## diffusion of the interstitial B along the (114)[1-10] symmetric tilt grain boundary in C11b WSi2
DFT-r2SCAN results
remark: not checked against measurements
activation energy for migration along [1-10]: 1.74 eV
activation energy for migration along [22-1]: 1.74 eV
minimum migration barrier over directions, relative to the bulk value: 0.02 eV
migration barrier in the easiest direction minus the bulk's, plus the segregation energy: -1.82 eV

## fcc Ni, Co–vacancy pair moving on the Ni sublattice, path: the lowest for long-range travel
DFT-PBEsol results
barrier height for migration: 1.23 eV

## wurtzite BeO in P63mc, Mo migration by the interstitial mechanism, path: the lowest for long-range travel within one plane, charge +2
DFT-HSE06 results
remark: not checked against measurements
barrier height for migration: 1.77 eV
volume of migration, defined as +∂Em/∂p: -0.9 Å3

## diffusion of the pair of substitutional Al and a vacancy on Hf sites in bulk monoclinic HfO2, charge -5
DFT-PBEsol results
remark: the same calculation in r2SCAN missed its lab check; no finite-size charge correction
migration energy (Em): 2.97 eV

## NiSi2 in Fm-3m, Al migration by the interstitial mechanism
RPBE on r²SCAN geometries results
remark: not checked against measurements
3D migration barrier: 1.33 eV
solution energy at the highest saddle point, relative to bulk Al: 4.21 eV

## cubic BAs in F-43m, La migration by the vacancy mechanism, path: the lowest for long-range travel, on B's site, paired with a vacancy of B, charge -3
DFT-HSE06 results
remark: not checked against measurements
barrier height for migration: 3.30 eV
volume of migration, defined as +∂Em/∂p: -2.0 Å3
strain derivative of the migration barrier for biaxial strain in the (001) plane (tensile positive), minimum over orientations: -13 meV/%
maximum ∂Em/∂ε_biax over orientations, (001) plane, tensile strain positive: 74 meV/%
lowest (signed) strain coefficient of the migration energy among orientations, under uniaxial tension along [110]: -32 meV/%
upper limit over orientations of the slope of hopping barrier versus tensile strain, uniaxial loading along [110]: 52 meV/%

## rhombohedral LaAlO3, Br interstitial migration, path: the lowest for long-range travel, charge -1
DFT-PBEsol results
remark: an unconfirmed saddle; not checked against measurements
barrier height for migration: 1.21 eV

## ZrSi2 in Cmcm, Cr migration by the interstitial mechanism, axes c < a < b
RPBE on r²SCAN geometries results
remark: not checked against measurements
migration barrier within the (010) plane: 3.40 eV
upper bound on the 3D migration barrier: 5.60 eV
solution energy at the highest saddle point, relative to bulk Cr: 3.81 eV

## MoSi2 in I4/mmm, Mo on Si's site paired with one Si vacancy
DFT-r2SCAN results
remark: this method missed its lab check on diffusion in compounds; uses lower magnetic states in which it wasn't relaxed
Em in the basal plane: 1.27 eV

## MoP in #187, Hf diffusion via vacancies, on Mo's site, paired with a vacancy of Mo
DFT-r2SCAN results
remark: not checked against measurements; a structure wasn't relaxed in its final electronic state; a saddle isn't fully relaxed; activation energies built on it missed their lab check
migration barrier within the (001) plane: 4.02 eV
upper bound on the 3D migration barrier: 5.39 eV
highest saddle-point energy for solute jumps, relative to the most stable solute–vacancy pair: 3.07 eV

## NbSi2 in #180, Ru interstitial migration
PBEsol on r²SCAN geometries results
remark: not checked against measurements
Em along [001]: 1.73 eV
3D migration barrier: 1.80 eV
solution energy at the highest saddle point, relative to bulk Ru: 4.37 eV

## diffusion of the pair of substitutional Co and a vacancy on Ni sites along the Σ5 (310)[001] symmetric tilt grain boundary in CsCl-type NiAl
RPBE results
remark: not checked against measurements; a lower path may exist
activation energy for migration along [001]: 1.46 eV
activation energy for migration along [1-30]: 2.77 eV
minimum migration barrier over directions, relative to the bulk value: -1.36 eV
migration barrier in the easiest direction minus the bulk's, plus the segregation energy: -1.34 eV

## Nb2N in #162, Be diffusion via vacancies, on Nb's site, paired with a vacancy of Nb
DFT-r2SCAN results
remark: not checked against measurements; activation energies built on it missed their lab check
migration barrier within the (001) plane: 2.65 eV
upper bound on the 3D migration barrier: 3.20 eV
highest saddle-point energy for solute jumps, relative to the most stable solute–vacancy pair: 2.65 eV

## AuAl2 in #225, Zn diffusion via vacancies, on Al's site, paired with a vacancy of Al
RPBE on r²SCAN geometries results
remark: not checked against measurements; activation energies built on it missed their lab check
3D migration barrier: 0.89 eV
highest saddle-point energy for solute jumps, relative to the most stable solute–vacancy pair: 0.64 eV

## NiSi in Pnma, Os migration by the vacancy mechanism, on Ni's site, paired with a vacancy of Ni, axes b < a < c
DFT-r2SCAN results
remark: not checked against measurements; activation energies built on it missed their lab check
Em along [100]: 3.19 eV
upper bound on the 3D migration barrier: 3.35 eV
highest saddle-point energy for solute jumps, relative to the most stable solute–vacancy pair: 3.19 eV

## WC in P-6m2, Cr migration by the vacancy mechanism, on W's site, paired with a vacancy of W
optB86b-vdW on r²SCAN geometries results
remark: not checked against measurements; activation energies built on it missed their lab check
migration barrier within the (001) plane: 3.82 eV
upper bound on the 3D migration barrier: 4.14 eV
highest saddle-point energy for solute jumps, relative to the most stable solute–vacancy pair: 3.11 eV

## zircon-type ZrSiO4, Ga interstitial migration, path: the lowest for long-range travel along one line, charge +3
DFT-HSE06 results
remark: not checked against measurements
barrier height for migration: 0.28 eV
volume of migration, defined as +∂Em/∂p: 1.8 Å3
dE_m/dε for in-plane biaxial strain, (001) plane (ε > 0 in tension): -57 meV/%
strain coefficient of the migration energy under uniaxial tension along [100]: -27 meV/%

## MoN in #62, Re interstitial migration, axes b < c < a
RPBE on r²SCAN geometries results
remark: not checked against measurements; the perfect host can distort, which makes this less sure
Em along [010]: 3.39 eV
upper bound on the 3D migration barrier: 3.39 eV
solution energy at the highest saddle point, relative to bulk Re: 11.00 eV

## GaSb-I, B interstitial migration, path: the lowest for long-range travel, charge +1
DFT-PBEsol results
remark: not checked against measurements
barrier height for migration: 0.98 eV

## diffusion of the interstitial C in bulk Al3Sc
r²SCAN+rVV10 results
remark: the same calculation in r2SCAN missed its lab check
migration energy (Em): 1.97 eV

## TaN in #187, Os interstitial migration
PBEsol on r²SCAN geometries results
remark: not checked against measurements
migration barrier within the (001) plane: 1.67 eV
upper bound on the 3D migration barrier: 3.44 eV
solution energy at the highest saddle point, relative to bulk Os: 14.70 eV

## ScAl in #221, Os diffusion via vacancies, starting from Os on Sc's site and a vacancy of Sc, whose lowest pair has Os moved to Al's site
RPBE on r²SCAN geometries results
remark: not checked against measurements; activation energies built on it missed their lab check
3D migration barrier: 1.59 eV
highest saddle-point energy for solute jumps, relative to the most stable solute–vacancy pair: 1.59 eV

## RhSi in #62, Mg diffusion via vacancies, on Si's site, paired with a vacancy of Si, axes b < a < c
optB86b-vdW on r²SCAN geometries results
remark: not checked against measurements; activation energies built on it missed their lab check
Em along [010]: 0.98 eV
upper bound on the 3D migration barrier: 1.86 eV
highest saddle-point energy for solute jumps, relative to the most stable solute–vacancy pair: 0.43 eV

## diffusion of the pair of substitutional Cl and a vacancy on Ru sites along the coincidence interface of RuAl(110) with O-terminated α-quartz SiO2(0001), matched at 10:6 surface cells, rotated by 0°, SiO2 strained by 1.1% and -1%
RPBE results
remark: the same calculation in r2SCAN missed its lab check; an idealized interface; not relaxed in its magnetic state; a lower path may exist; the interface was relaxed in a higher electronic state
activation energy for migration along [1-10]: 3.45 eV
minimum migration barrier over directions, relative to the bulk value: 1.30 eV
migration barrier in the easiest direction minus the bulk's, plus the segregation energy: -5.69 eV

## HfN in #225, Sn diffusion via vacancies, on N's site, paired with a vacancy of N
PBEsol on r²SCAN geometries results
remark: not checked against measurements; activation energies built on it missed their lab check
3D migration barrier: 3.23 eV
highest saddle-point energy for solute jumps, relative to the most stable solute–vacancy pair: 2.79 eV

## Ta2N in #162, Mg diffusion via vacancies, on Ta's site, paired with a vacancy of Ta
optB86b-vdW on r²SCAN geometries results
remark: not checked against measurements; activation energies built on it missed their lab check
migration barrier within the (001) plane: 3.71 eV
upper bound on the 3D migration barrier: 4.21 eV
highest saddle-point energy for solute jumps, relative to the most stable solute–vacancy pair: 1.56 eV

## Ni2Si in Pnma, Cr migration by the interstitial mechanism, axes b < a < c
DFT-r2SCAN results
remark: not checked against measurements
Em along [010]: 1.38 eV
3D migration barrier: 1.68 eV
solution energy at the highest saddle point, relative to bulk Cr: 5.13 eV

## V2AlC in P63/mmc, Au migration by the interstitial mechanism
PBEsol on r²SCAN geometries results
remark: not checked against measurements
migration barrier within the (001) plane: 0.30 eV
upper bound on the 3D migration barrier: 8.44 eV
solution energy at the highest saddle point, relative to bulk Au: 3.25 eV

## TaSi2 in #180, Rh diffusion via vacancies, on Ta's site, paired with a vacancy of Ta
optB86b-vdW on r²SCAN geometries results
remark: not checked against measurements; an upper bound; a lower path may be missing; activation energies built on it missed their lab check
3D migration barrier: 5.28 eV
highest saddle-point energy for solute jumps, relative to the most stable solute–vacancy pair: 3.44 eV

## diffusion of the interstitial C along the coincidence interface of tetragonal MoSi2(110) with N-terminated wurtzite AlN(000-1), matched at 4:9 surface cells, rotated by 0.1°, AlN strained by -2.8% and -3.1%
DFT-r2SCAN results
remark: this method missed its lab check; an idealized interface
activation energy for migration along [-111]: 1.17 eV
Ea for in-plane migration perpendicular to [-111]: 1.17 eV
minimum migration barrier over directions, relative to the bulk value: 0.65 eV
migration barrier in the easiest direction minus the bulk's, plus the segregation energy: -2.93 eV

## Ti in P63/mmc, Ca migration by the vacancy mechanism, on Ti's site, paired with a vacancy of Ti
DFT-r2SCAN results
remark: not checked against measurements; a structure wasn't relaxed in its final electronic state
3D migration barrier: 0.88 eV
highest saddle-point energy for solute jumps, relative to the most stable solute–vacancy pair: 0.88 eV
solute–vacancy binding energy (positive = attractive): 0.70 eV

## Ti2AlC in #194, Bi diffusion via vacancies, on Al's site, paired with a vacancy of Al
optB86b-vdW on r²SCAN geometries results
remark: not checked against measurements; activation energies built on it missed their lab check
migration barrier within the (001) plane: 0.82 eV
highest saddle-point energy for solute jumps, relative to the most stable solute–vacancy pair: 0.75 eV